Computed values

According to r²SCAN+rVV10, C11H9F2N5OS (space group P-1) has a 2p-projected electron count per C site in the occupied bands of 2.5, an occupied C 2p band centre relative to the VBM of -5.54 eV, a 1s-projected electron count per H site in the occupied bands of 0.6, an occupied H 1s band centre relative to the VBM of -6.27 eV, a 2p-projected electron count per O site in the occupied bands of 4.6 and an occupied O 2p band centre relative to the VBM of -4.18 eV. According to r²SCAN+U, Cu2P3O9 (space group C2/m) has a 3d-projected electron count per Cu site in the occupied bands of 9.5, a copper 3d band centre (filled states only, Fermi level at zero) of -2.99 eV, a 3p-projected electron count per P site in the occupied bands of 1.0, a phosphorus 3p band centre (filled states only, Fermi level at zero) of -7.69 eV, a 2p-projected electron count per O site in the occupied bands of 4.8 and an oxygen 2p band centre (filled states only, Fermi level at zero) of -5.48 eV. According to r2SCAN, Prussian blue analogue CsMnCr(CN)6 has a 5p-projected electron count per Cs site in the occupied bands of 6.0, an occupied Cs 5p band centre relative to the VBM of -8.49 eV, a 3d-projected electron count per Mn site in the occupied bands of 5.2, an occupied Mn 3d band centre relative to the VBM of -1.79 eV, a 3d-projected electron count per Cr site in the occupied bands of 4.6 and an occupied Cr 3d band centre relative to the VBM of -3.28 eV. At the r2SCAN level, Na2Cr2O7 (space group P-1) shows a 3d-projected electron count per Cr site in the occupied bands of 3.9, an occupied Cr 3d band centre relative to the VBM of -3.53 eV, a 2p-projected electron count per O site in the occupied bands of 4.7 and an occupied O 2p band centre relative to the VBM of -2.00 eV. At the r²SCAN+U level, Rb4CaPu3O12 (space group No. 229) shows a 2p-projected electron count per O site in the occupied bands of 4.7 and an occupied O 2p band centre relative to the VBM of -2.60 eV. According to r2SCAN, Na5InO4 (space group Pbca) has a 5s-projected electron count per In site in the occupied bands of 0.8, an occupied In 5s band centre relative to the VBM of -5.09 eV, a 5p-projected electron count per In site in the occupied bands of 0.9, an occupied In 5p band centre relative to the VBM of -1.68 eV, a 2p-projected electron count per O site in the occupied bands of 5.2 and an occupied O 2p band centre relative to the VBM of -0.73 eV. According to r²SCAN+rVV10, C8H16Br4S2Te (space group P21/c) has a 3p-projected electron count per S site in the occupied bands of 3.9, a 4p-projected electron count per Br site in the occupied bands of 5.4 and an occupied Br 4p band centre relative to the VBM of -1.59 eV. According to r2SCAN, LaPd3P (space group No. 41) has a 5d-projected electron count per La site in the occupied bands of 1.9, a lanthanum 5d band centre (filled states only, Fermi level at zero) of -2.99 eV, a 4f-projected electron count per La site in the occupied bands of 0.2, a lanthanum 4f band centre (filled states only, Fermi level at zero) of -2.53 eV, a 4d-projected electron count per Pd site in the occupied bands of 9.2 and a palladium 4d band centre (filled states only, Fermi level at zero) of -3.30 eV. At the r2SCAN level, Pu2N2F (space group No. 12) shows a 6d-projected electron count per Pu site in the occupied bands of 1.5, an occupied Pu 6d band centre relative to the VBM of -3.72 eV, a 5f-projected electron count per Pu site in the occupied bands of 5.0, an occupied Pu 5f band centre relative to the VBM of -1.42 eV, a 2p-projected electron count per N site in the occupied bands of 3.8 and an occupied N 2p band centre relative to the VBM of -3.28 eV. According to r²SCAN+U, ErMn2O5 (space group No. 55) has a 5d-projected electron count per Er site in the occupied bands of 1.1, an occupied Er 5d band centre relative to the VBM of -3.78 eV, a 3d-projected electron count per Mn site in the occupied bands of 4.8, an occupied Mn 3d band centre relative to the VBM of -3.90 eV, a 2p-projected electron count per O site in the occupied bands of 5.0 and an occupied O 2p band centre relative to the VBM of -3.29 eV. At the r2SCAN level, La2SnSi (space group Amm2) shows a 5d-projected electron count per La site in the occupied bands of 2.2, a lanthanum 5d band centre (filled states only, Fermi level at zero) of -1.81 eV, a 4f-projected electron count per La site in the occupied bands of 0.1, a lanthanum 4f band centre (filled states only, Fermi level at zero) of -1.45 eV, a 5s-projected electron count per Sn site in the occupied bands of 1.3 and a tin 5s band centre (filled states only, Fermi level at zero) of -7.35 eV. At the r²SCAN+rVV10 level, C28H16Cu2FeN12 (space group No. 2) shows a 3d-projected electron count per Fe site in the occupied bands of 6.5, an occupied Fe 3d band centre relative to the VBM of -1.23 eV, a 3d-projected electron count per Cu site in the occupied bands of 9.6, an occupied Cu 3d band centre relative to the VBM of -1.68 eV, a 2p-projected electron count per C site in the occupied bands of 2.5 and an occupied C 2p band centre relative to the VBM of -5.94 eV. According to r²SCAN+rVV10, K2Na3GaBr6 (space group C2/m) has a 3p-projected electron count per K site in the occupied bands of 6.0, an occupied K 3p band centre relative to the VBM of -12.61 eV, a 4s-projected electron count per Ga site in the occupied bands of 1.9, an occupied Ga 4s band centre relative to the VBM of -2.95 eV, a 4p-projected electron count per Ga site in the occupied bands of 0.9 and a 4p-projected electron count per Br site in the occupied bands of 5.7. According to r2SCAN, dicobalt boride (space group No. 62) has a 3d-projected electron count per Co site in the occupied bands of 7.8, a cobalt 3d band centre (filled states only, Fermi level at zero) of -2.45 eV, a 2p-projected electron count per B site in the occupied bands of 2.8 and a boron 2p band centre (filled states only, Fermi level at zero) of -4.55 eV. At the r2SCAN level, ordered CrAs0.25P0.75 (space group No. 25) shows a 3p-projected electron count per P site in the occupied bands of 3.8 and a phosphorus 3p band centre (filled states only, Fermi level at zero) of -3.82 eV. According to r2SCAN, ordered LaGe0.5Si1.5 (space group No. 25) has a 4p-projected electron count per Ge site in the occupied bands of 2.7, a germanium 4p band centre (filled states only, Fermi level at zero) of -3.54 eV, a 3p-projected electron count per Si site in the occupied bands of 2.7 and a silicon 3p band centre (filled states only, Fermi level at zero) of -3.72 eV. According to r2SCAN, Hf2RhIr (space group No. 63) has a 5d-projected electron count per Hf site in the occupied bands of 2.9, a hafnium 5d band centre (filled states only, Fermi level at zero) of -3.11 eV, a 4d-projected electron count per Rh site in the occupied bands of 8.3, a rhodium 4d band centre (filled states only, Fermi level at zero) of -3.22 eV, a 5d-projected electron count per Ir site in the occupied bands of 7.9 and an iridium 5d band centre (filled states only, Fermi level at zero) of -3.40 eV. At the r2SCAN level, Zr12CuAl3 (space group No. 123) shows a 4d-projected electron count per Zr site in the occupied bands of 3.1, a zirconium 4d band centre (filled states only, Fermi level at zero) of -1.49 eV, a 3d-projected electron count per Cu site in the occupied bands of 9.6, a copper 3d band centre (filled states only, Fermi level at zero) of -2.79 eV, a 3p-projected electron count per Al site in the occupied bands of 2.4 and an aluminum 3p band centre (filled states only, Fermi level at zero) of -2.22 eV. According to r²SCAN+rVV10, BAsSe4 (space group I-4) has a 2p-projected electron count per B site in the occupied bands of 2.4, a 4s-projected electron count per As site in the occupied bands of 1.6, an occupied As 4s band centre relative to the VBM of -12.47 eV, a 4p-projected electron count per As site in the occupied bands of 2.9, a 4p-projected electron count per Se site in the occupied bands of 4.2 and an occupied Se 4p band centre relative to the VBM of -2.78 eV. At the r2SCAN level, BaAgSn3 (space group I4mm) shows a 5p-projected electron count per Sn site in the occupied bands of 2.9 and a tin 5p band centre (filled states only, Fermi level at zero) of -2.89 eV. At the r2SCAN level, ordered MgIn0.25Ga3.75 (space group No. 123) shows a 5s-projected electron count per In site in the occupied bands of 1.1, an indium 5s band centre (filled states only, Fermi level at zero) of -4.72 eV, a 5p-projected electron count per In site in the occupied bands of 1.7, an indium 5p band centre (filled states only, Fermi level at zero) of -4.71 eV, a 4s-projected electron count per Ga site in the occupied bands of 1.3 and a gallium 4s band centre (filled states only, Fermi level at zero) of -5.56 eV. At the r²SCAN+rVV10 level, PbUTe2O8 (space group No. 14) shows a 2p-projected electron count per O site in the occupied bands of 4.8 and an occupied O 2p band centre relative to the VBM of -2.46 eV. At the r²SCAN+rVV10 level, C7H13Cl3HgN2 (space group No. 9) shows a 2p-projected electron count per C site in the occupied bands of 3.0, an occupied C 2p band centre relative to the VBM of -4.59 eV, a 3p-projected electron count per Cl site in the occupied bands of 5.6 and an occupied Cl 3p band centre relative to the VBM of -1.21 eV. At the r2SCAN level, ScZrTi2Bi2 (space group No. 107) shows a 6s-projected electron count per Bi site in the occupied bands of 1.6, a bismuth 6s band centre (filled states only, Fermi level at zero) of -11.93 eV, a 6p-projected electron count per Bi site in the occupied bands of 3.8 and a bismuth 6p band centre (filled states only, Fermi level at zero) of -3.64 eV.